Calculated properties

[HSE06-D3(BJ)//r2SCAN+rVV10 with a CCSD(T) cluster correction] bare α-quartz SiO₂(0001) closed by siloxane bridges, etch step (*O)3SiF + HF(g) → (*O)2SiF2 + *OH (HF breaking the Si-O back bond; once the site has reacted with 1 HF), simulation cell of 1.44 nm² (remark: not checked against measurements): adsorption energy before reaction (negative if bound) = -0.27 eV, reaction energy (from the separated reactants to the product) = 0.27 eV
[HSE06-D3(BJ)//r2SCAN+rVV10] β-Si₃N₄(0001) surface with 6.0 Cl atoms and 6.0 NH groups per nm², etch step (*N)2(*NH)SiCl + HF(g) → (*N)2SiClF + *NH2 (HF breaking the Si-N back bond (to *NH)), simulation cell of 1.50 nm² (remark: not checked against measurements): adsorption energy before reaction (negative if bound) = -0.14 eV
[r2SCAN+rVV10] 2×1-reconstructed Ge(001), otherwise Cl-terminated, reaction SiHCl3(g) → SiCl3* + H* (dissociative adsorption) at the two atoms of one dimer (bare Ge and bare Ge), A = 2.56 nm² per surface cell (remark: not checked against measurements): adsorption energy before reaction (negative if bound) = -0.68 eV, reaction energy (from the separated reactants to the product) = -1.61 eV
[HSE06-D3(BJ)//r2SCAN+rVV10] Si(100)-(2×1), with one I on each dimer atom, etch step (*Si)2(*SiI)SiI + HF(g) → (*Si)2SiIF + *SiHI (HF breaking the Si-Si dimer bond), 1.18 nm² cell (remark: not checked against measurements; includes the strain of a crowded layer): adsorption energy before reaction (negative if bound) = -0.21 eV, reaction energy (from the separated reactants to the product) = 0.33 eV